Calculations on the reaction CO* → C* + O* on Ru(10-15) precovered with 8.9 CO per nm² (1.35 nm² cell) with rev-vdW-DF2 (remark: not checked against measurements; the layer rearranges into a higher form than its reference, and a lower one may exist; the search may have missed a lower arrangement of the layer) yield a reaction energy (each species adsorbed separately) of 0.20 eV.